First-principles data

α-cristobalite SiO2(101) with single silanols (one OH per surface Si) at 4.9 per nm², reaction O-SiMe3* + MoO2Cl2 → O-MoO2Cl* + SiMe3Cl (inhibitor's displacement; following O-H* + SiMe3(NMe2) → O-SiMe3* + HNMe2; the grafted Si is bonded to one O of the surface), in-plane supercell area 1.63 nm²
functional: HSE06-D3(BJ)//r²SCAN+rVV10
remark: not checked against measurements
adsorption energy before reaction (negative if bound): -0.77 eV
reaction energy (from the separated reactants to the separated products): 0.15 eV
reaction energy (from the separated reactants to the adsorbed products, before desorption): -0.45 eV
desorption energy of the gaseous product: 0.60 eV

mono-H-terminated Si(100)-(2×1) (one H bonded to each dimer atom), etch step H2O2(g) → H2O (near the surface, with no covalent bond to it) + O (on its neighbour Ge and a further Si), with the surface's Ge-Si parted (the first reaction of H2O2 near the Si-Ge back bond of (*Ge)(*Si)(*SiH)SiH; Ge in place of one of the site's Si neighbours), 1.18 nm² slab cell
functional: r²SCAN+rVV10
remark: not checked against measurements
adsorption energy before reaction (negative if bound): -0.28 eV
reaction energy (from the separated reactants to the product): -4.20 eV